First-principles data

We ran PBEsol on the band of the bend of OH bonded to Hf and Si (one mode per cell) at the reacting site after the step O-HfI3* + H2S → O-HfI2(SH)* + HI (earlier: HfI4 binds at O-H and loses I as HI) on α-cristobalite SiO2(101) with 4.9 single silanols per nm² (1.6 nm² cell) (remark: not checked against measurements; the product may have lower forms) and found that its IR intensity per cell with the field normal to the surface is 120 km/mol.
When the band of the C-H stretch of CH2 bonded to C and three Ru (the lower in wavenumber of 2 such; one mode per cell) at the reacting site before the step Et* + H* → C2H6 (earlier: C2H6 dissociates at a bond to H) on bare (0001)-oriented Ru (cell area 1.0 nm²) is calculated with PBEsol (remark: not checked against measurements), the IR intensity per cell with the field normal to the surface is 3.0 km/mol.
When the band of the Ge-H stretch of GeH bonded to Ge and two Si (one mode per cell) at the reacting site after the step SiH2* → SiH* + H* (bridging neighbouring atoms of two dimers in one row (Ge and Ge)) on Si(001)-(2×1) with its outermost layer of Ge, otherwise bare (cell area 2.4 nm²) is calculated with PBEsol (remark: not checked against measurements; the product may have lower forms), the IR intensity per cell with the field normal to the surface is 14 km/mol.
When the band of the bend of NH bonded to Mo and Si (mixed with the Mo-N stretch of N bonded to C and Mo; one mode per cell) at the reacting site after the step N-H* + Mo(NtBu)2(NMe2)2 → N-Mo(NtBu)2(NMe2)* + HNMe2 on β-Si3N4(0001) with 6.0 NH2 and 6.0 NH per nm² (1.5 nm² cell) is calculated with PBEsol (remark: not checked against measurements; the product may have lower forms), the IR intensity per cell with the field normal to the surface is 53 km/mol.